{"formula": "Hf8C4N3", "sg": "C2/m, monoclinic", "case": "point defect Zr_{Hf} (next to 4 C and 1 N), substituted fraction x = 1/16", "xc": "SevenNet-l3i5 (machine-learned potential)", "ΔE_sub [eV]": 0.26}
{"formula": "sodium barium tantalum oxide (NaBa2Ta3O9)", "sg": "P-3m1, trigonal", "case": "point defect N_{O} (4-fold site), substituted fraction x = 1/18", "xc": "SevenNet-l3i5 (machine-learned potential)", "ΔE_sub [eV]": 2.46}
{"formula": "MoSTe", "sg": "Pnma, orthorhombic", "case": "point defect Br_{S}, substituted fraction x = 1/8", "xc": "rVV10", "ΔE_sub [eV]": 1.39}
{"formula": "magnesium tin indium sulfide (MgSnIn4S8)", "sg": "R3m, rhombohedral", "case": "point defect Pb_{In} (6-fold site), substituted fraction x = 1/8", "xc": "r2SCAN+rVV10", "remark": "doubtful: it includes the strain energy of another functional's geometry", "ΔE_sub [eV]": 0.58}